Calculations on a near-interface N vacancy with incorporated O in the Si3N4/Si(001) stack (at a depth of 0.1 Å in the Si from interface 1) with HSE06 (remark: one site in one model; not checked against measurements) yield a binding energy E_b referenced to an isolated O atom, positive for a bound state, with the defect charge unchanged at +1 of 8.25 eV, a binding energy E_b referenced to an isolated O atom, positive for a bound state, with the defect charge unchanged at 0 of 8.04 eV, a binding energy E_b referenced to an isolated O atom, positive for a bound state, with the defect charge unchanged at -1 of 7.64 eV, an oxygen binding energy referenced to the free atom for a Fermi level at the silicon valence band edge (positive when bound) of 8.25 eV, an E_b vs. free O atom (E_F at Si midgap, positive if bound) of 8.04 eV and an oxygen binding energy referenced to the free atom for a Fermi level at the silicon conduction band edge (positive when bound) of 7.72 eV.

With r2SCAN, we obtain for a regular Si-Si bond with added O near the interface of Si4O5N2 on Si(001) (at a depth of 1.0 Å in the Si from interface 1) (remark: one site in one model; not checked against measurements) a binding energy E_b referenced to an isolated O atom, positive for a bound state, with the defect charge unchanged at 0 of 7.56 eV, an oxygen binding energy referenced to the free atom for a Fermi level at the silicon valence band edge (positive when bound) of 7.56 eV, an E_b vs. free O atom (E_F at Si midgap, positive if bound) of 7.56 eV and an oxygen binding energy referenced to the free atom for a Fermi level at the silicon conduction band edge (positive when bound) of 7.56 eV.

With r2SCAN, we obtain for O added to a threefold-coordinated Si atom (bonded to three C) near the interface of SiO2 with the polar surfaces of 4H-SiC (at a depth of 0.8 Å in 4H-SiC, measured from interface 1 between its Si face (0001) and SiO2) (remark: one site in one model; the site was built around H, so may be tight; a lower structure may be missing; the passivant also bonds to other atoms; the defect moves or rebonds away from this site; not checked against measurements) a binding energy E_b referenced to an isolated O atom, positive for a bound state, with the defect charge unchanged at +1 of 3.63 eV and an E_b(O) (free-atom reference, E_F = E_V of 4H-SiC, positive if bound) of 3.63 eV.

With HSE06, we obtain for a Si dangling bond (backed by two Si and one O) with added O near the interface of HfO2 on Si(001) (interface 1 (HfO2 on the upper Si(001) face), 0.5 Å into the Si) (remark: one site in one model; the site was built around H, so may be tight; a lower structure may be missing; the passivant also bonds to other atoms; not checked against measurements) a binding energy E_b referenced to an isolated O atom, positive for a bound state, with the defect charge unchanged at -1 of 6.74 eV, an oxygen binding energy referenced to the free atom for a Fermi level at the silicon valence band edge (positive when bound) of 5.42 eV, an E_b vs. free O atom (E_F at Si midgap, positive if bound) of 6.28 eV and an oxygen binding energy referenced to the free atom for a Fermi level at the silicon conduction band edge (positive when bound) of 6.74 eV.